Calculated properties

LiSn2As2 in R-3m by r2SCAN → magnetic moment 0.00 μ_B/atom
Al2 As1 Se6 Y1 in P1 by r²SCAN+rVV10 → ΔEf -1.02 eV per atom
RbTaO3 in R3m by HSE06 → magnetic moment 0.00 μ_B/atom
magnesium chlorite (Mg(ClO2)2) in C2 by r2SCAN → density 2.45 g/cm^3, energy above the convex hull of competing phases 369 meV/atom, energy of cohesion 2.81 eV per atom